Calculated properties

formula, space group, case, functional, remark, result
wurtzite GaN, -, "calcium–manganese defect pair (Ca_Ga–Mn_Ga), ground-state configuration in each charge state", DD-r²SCAN, not checked against measurements, lowest principal value of the elastic dipole (positive if it expands the crystal) (charge 0) 7.6 eV; middle principal value of the elastic dipole (positive if it expands the crystal) (charge 0) 13.7 eV; highest principal value of the elastic dipole (positive if it expands the crystal) (charge 0) 17.9 eV
reactant complex of the gas-phase protolysis Co(acac)2 + H2O2 → Co(acac)(OOH) + Hacac, -, "quartet; Hacac: acetylacetone (enol), acac: acetylacetonate", ωB97X-D3(BJ), -, Co-O distance (bond that the reaction breaks) 1.94 Å; Co-O Mayer bond order (bond that the reaction breaks) 0.95; H-O distance (bond that the reaction breaks) 0.98 Å; H-O Mayer bond order (bond that the reaction breaks) 0.95; Co-O distance (bond that the reaction forms) 3.60 Å; Co-O Mayer bond order (bond that the reaction forms) 0.00
reaction CoCp(CO)2* → CoCp(CO)* + CO* on Si-terminated CoSi2(111) precovered with 2.7 N(CH3)2 per nm², -, A = 1.49 nm², harmonic transition-state theory on optB88-vdW//rev-vdW-DF2, "the same calculation in rev-vdW-DF2 missed its lab check on clean surfaces' barriers; may be too fast, as any rise to the separated fragments isn't counted", "log10 of the forward rate constant in s⁻¹ (200 °C) 8.6; log10 of the forward rate constant in s⁻¹ (300 °C) 9.4; log10 of the forward rate constant in s⁻¹ (400 °C) 9.9; log10 of the reaction probability per collision from the gas (300 °C, if the layer doesn't block it) 0.0"
zincblende SiGe, F-43m, "hydrogen–oxygen defect pair (Hᵢ–Oᵢ), chemically ordered alloy, total spin moment of 0 μ_B in the +1 charge state and 1 μ_B in the 0 charge state, with the +1 state in a metastable geometry", DD-r²SCAN, one charge is never the lowest (negative U), transition level above valence band (+1/0) 0.68 eV; transition level below conduction band (+1/0) 0.42 eV
bare monoclinic HfO2(001), -, "surface Hf atom (bonded to 5 O, and to F of the adsorbate; 0.9 Å below the adsorbate-free surface's top heavy atom; Hf-O 1.92 to 2.41 Å, Hf-adsorbate F 2.08 Å) beside reacted hexafluorobutadiene (split into C4F4 (on Hf and O) and 2 × F (on Hf)), coverage 0.95 per nm²", PBEsol ΔSCF on r²SCAN+rVV10 geometries, "its lab check passed, but had no case like this; the surface is metastable, as it has a lower form; its calibration, in a metal, may not carry over; other products may be lower; less sure for a transition metal in a compound", "core-level Hf 4f7/2 binding energy (from the vacuum level of the adsorbate-free surface, calibrated to one measured line) 22.09 eV"
RhAl, Pm-3m, "Sn migration by the vacancy mechanism, starting from Sn on Rh's site and a vacancy of Rh, whose lowest pair has Sn moved to Al's site, rich limits set by the pure elements or spontaneous vacancies, ignoring other compounds", PBEsol on r²SCAN geometries, the same calculation in r2SCAN missed its lab check; may not be converged with the cell's size; an upper bound; diffusion in real samples may be far faster, activation energy of diffusion with equilibrium vacancies (Rh-rich) 4.99 eV; activation energy of diffusion with equilibrium vacancies (Al-rich) 3.05 eV
rutile SnO₂, -, "titanium substitutional on tin (Ti_Sn), total magnetic moment 1 μB for q = +1 and 0 μB for q = 0", HSE06 + one-dimensional multiphonon theory, "other routes probably dominate; such values missed their lab check badly, and real capture can be far faster", direct multiphonon capture cross-section at 300 K (electron capture at charge +1) 2.1e-22 cm²; direct multiphonon capture cross-section at 150 K (electron capture at charge +1) 3.3e-23 cm²; direct multiphonon capture cross-section at 450 K (electron capture at charge +1) 1e-21 cm²; direct multiphonon capture coefficient at 300 K (electron capture at charge +1) 5.1e-15 cm³/s; activation energy of the capture cross-section near 300 K (electron capture at charge +1) 0.10 eV
Al8SbAs7, F-43m, "F on Sb's site, an ordered alloy", r²SCAN with HSE06 band edges, -, zero phonon line (electron capture at charge +2) 0.92 eV; relaxation energy (electron capture at charge +2) 0.37 eV; mean phonon energy (electron capture at charge +2) 18 meV; lower bound on the Huang Rhys factor (electron capture at charge +2) 20.6; classical barrier to nonradiative capture (electron capture at charge +2) 0.21 eV; emission width at 300 K (electron capture at charge +2) 0.33 eV